Calculated properties

1. Na2AlH5 (space group P4/mmm), +1.2% biaxial strain in the (110) plane: hybrid DFT (HSE06) unit-cell edge length a 5.353 Å, unit-cell edge length c 3.435 Å, ρ 1.316 g/cm3, mean nearest-neighbour distance 1.932 Å, shortest H–X distance (X in the first shell) 1.718 Å, longest H bond length in the first coordination shell 1.736 Å
2. MgHf2Ni9 (space group P4/mmm): DFT (r2SCAN) unit-cell edge length a 3.668 Å, unit-cell edge length c 10.92 Å, ρ 10.28 g/cm3, mean nearest-neighbour distance 2.568 Å, shortest Ni–X distance (X in the first shell) 2.545 Å, longest Ni bond length in the first coordination shell 2.624 Å
3. La2Hf2O5Se2 (space group I4/mmm), -0.75% biaxial strain in the (001) plane: DFT (r2SCAN) unit-cell edge length a 4.020 Å, unit-cell edge length c 24.96 Å, ρ 7.185 g/cm3, mean nearest-neighbour distance 2.300 Å, shortest Hf–X distance (X in the first shell) 1.926 Å, longest Hf bond length in the first coordination shell 2.075 Å
4. Pt5NiGe3 (space group Amm2): DFT (r2SCAN) unit-cell edge length a 3.579 Å, unit cell dimension b 11.52 Å, unit-cell edge length c 6.526 Å, ρ 15.46 g/cm3, mean nearest-neighbour distance 2.451 Å
5. VSe (space group P63/mmc), +1% biaxial strain in the (0001) plane: DFT (r2SCAN) (remark: not the ground state) unit-cell edge length a 3.827 Å, unit-cell edge length c 6.153 Å, ρ 5.529 g/cm3, mean nearest-neighbour distance 2.692 Å, shortest V–X distance (X in the first shell) 2.692 Å, longest V bond length in the first coordination shell 3.077 Å [expt.: unstrained VSe (NiAs type, P63/mmc): a = 3.58, c = 5.98 Å (composition may deviate from nominal)]
6. Ga4BN4As (space group R3m), at 2 GPa: r2SCAN+rVV10 unit-cell edge length a 2.998 Å, unit-cell edge length c 47.18 Å, ρ 5.704 g/cm3, mean nearest-neighbour distance 1.863 Å, shortest B–X distance (X in the first shell) 1.498 Å, longest B bond length in the first coordination shell 1.498 Å
7. Na2UF8 (space group I4/mmm): hybrid DFT (HSE06) unit-cell edge length a 5.608 Å, unit-cell edge length c 10.49 Å, ρ 4.388 g/cm3, mean nearest-neighbour distance 2.164 Å, shortest F–X distance (X in the first shell) 2.103 Å, longest F bond length in the first coordination shell 2.103 Å [expt.: a = 5.27, c = 11.2 Å (single crystal, X-ray diffraction)]
8. VPt3Se4Te4 (space group P3m1), spins ferromagnetic: r2SCAN+D3(BJ) unit-cell edge length a 3.831 Å, unit-cell edge length c 21.68 Å, ρ 8.811 g/cm3, mean nearest-neighbour distance 2.608 Å